First-principles data

formula	case	method	remark	thermochemical threshold Eth(0 K) [eV]
process AuCl₃(g) + e⁻ → AuCl₂(g) + Cl⁺(g) + 2e⁻	-	CCSD(T)//ωB97X-D3(BJ)	not checked against measurements	14.21
the gas-phase ion-pair formation e⁻ + Mo(CO)(CNMe) → Mo(CNMe)⁻ + CO⁺ + e⁻	CNMe: methyl isocyanide	CCSD(T)//ωB97X-D3(BJ)	not checked against measurements; some of this molecule's thresholds have a large triples correction; a ground state's spin is unsure	14.53
the gas-phase dissociative ionization e⁻ + GaMeBr → GaMe + Br⁺ + 2 e⁻	-	CCSD(T)//ωB97X-D3(BJ)	not checked against measurements	13.96
the gas-phase dissociative electron attachment e⁻ + HfF2(OH)2 → HfF2(OH)⁻ + OH	-	PBE0-D3(BJ)//ωB97X-D3(BJ)	not checked against measurements	4.70
gas-phase dissociative electron attachment e⁻ + SiCl4(PMe3) → SiCl4⁻ + PMe3	-	ωB97M-V//ωB97X-D3(BJ)	not checked against measurements	-0.52
Si(SiCl₃)(g) + e⁻ → Si(g) + SiCl₃⁻(g)	-	B2GP-PLYP-D3(BJ)//ωB97X-D3(BJ)	not checked against measurements	-0.16
gas-phase negative ion formation via e⁻ + SnH(NH₂) → Sn(NH₂)⁻ + H	-	CCSD(T)//ωB97X-D3(BJ)	not checked against measurements	2.11
gas-phase dissociative electron attachment e⁻ + TaEtCl4 → TaEtCl3⁻ + Cl	-	B2GP-PLYP-D3(BJ)//ωB97X-D3(BJ)	not checked against measurements; a ground state's spin is unsure	2.68
dissociative electron attachment to gas-phase ZrH₃Cl yielding Cl⁻ and ZrH₃	-	PBE0-D3(BJ)//ωB97X-D3(BJ)	not checked against measurements	1.71
gas-phase dissociative electron attachment e⁻ + InMe2I → InMeI + CH3⁻	-	B2GP-PLYP-D3(BJ)//ωB97X-D3(BJ)	not checked against measurements	2.59
gas-phase dissociative ionization e⁻ + GaMe2(OiPr) → GaMe(OiPr) + CH3⁺ + 2 e⁻	-	CCSD(T)//ωB97X-D3(BJ)	not checked against measurements	13.06
gas-phase electron-impact dissociative ionization e + TaFCl → TaF⁺ + Cl + 2e	-	r²SCAN-D4//ωB97X-D3(BJ)	not checked against measurements; a ground state's spin is unsure	12.73
the gas-phase dissociative electron attachment e⁻ + AcOH → CH2C(O)OH + H⁻	parent molecule: acetic acid	ωB97M-V//ωB97X-D3(BJ)	not checked against measurements	3.42
the gas-phase dissociative electron attachment e⁻ + Zr(allyl)Cl3 → Zr(allyl)Cl2 + Cl⁻	-	B2GP-PLYP-D3(BJ)//ωB97X-D3(BJ)	not checked against measurements	0.97
process MoH₂(g) + e⁻ → MoH(g) + H⁺(g) + 2e⁻	-	r²SCAN-D4//ωB97X-D3(BJ)	not checked against measurements	15.98
gas-phase dissociative ionization e⁻ + TaEtCl → TaCl + C2H5⁺ + 2 e⁻	-	ωB97M-V//ωB97X-D3(BJ)	not checked against measurements; a ground state's spin is unsure	11.16
gas-phase negative ion formation via e⁻ + MoO₂Cl(NH₂) → MoO₂(NH₂)⁻ + Cl	-	B2GP-PLYP-D3(BJ)//ωB97X-D3(BJ)	not checked against measurements	2.89
gas-phase dissociative attachment (e + Ru(C₆H₆)₂ → C₆H₆ + Ru(C₆H₆)⁻)	-	ωB97M-V//ωB97X-D3(BJ)	not checked against measurements	1.60
gas-phase dissociative electron attachment e⁻ + BCl3(OMe2) → BCl2(OMe2)⁻ (as loosely held pieces) + Cl	-	r²SCAN-D4//ωB97X-D3(BJ)	not checked against measurements	2.39
the gas-phase dissociative electron attachment e⁻ + POCl → PCl + O⁻	-	B2GP-PLYP-D3(BJ)//ωB97X-D3(BJ)	not checked against measurements	5.06
gas-phase dissociative ionization e⁻ + Ge(SiMe3)Cl3 → GeCl3 + SiMe3⁺ + 2 e⁻	-	PBE0-D3(BJ)//ωB97X-D3(BJ)	not checked against measurements	9.56
process ZnF(OH)(g) + e⁻ → Zn(OH)(g) + F⁺(g) + 2e⁻	-	ωB97M-V//ωB97X-D3(BJ)	not checked against measurements	22.68
gas-phase electron-impact dissociative ionization e + SiH₃Br → SiH₂Br⁺ + H + 2e	-	ωB97M-V//ωB97X-D3(BJ)	not checked against measurements	11.56
the gas-phase dissociative ionization e⁻ + Sb(vinyl) → Sb⁺ + C2H3 + 2 e⁻	-	r²SCAN-D4//ωB97X-D3(BJ)	not checked against measurements; an atom's spin-orbit lowering may be too small	11.28